Simulation summary

Formula, System, Theory, Remark, "log D0 (base 10, D0 in cm²/s) from the Arrhenius relation D = D0 exp(-Ea/kT), q = +1, 100 to 400 °C"
"H_i defect in amorphous In-Zn oxide, cation ratio In:Zn = 2:1", "simulation cell of 168 atoms, sample ID 8", HSE06 (relaxed in HSE06) + transition-state theory with r2SCAN prefactors, "a learned potential made the glass; the activation energy is too high, to judge by measurements; corrected for the glass's own relaxation", -0.8
interstitial H in amorphous In-Ga-Zn oxide (In:Ga:Zn = 1:3:6), 154-atom sample no. 8, r2SCAN + transition-state theory, "a learned potential made the glass; the activation energy is too high, to judge by measurements", -0.9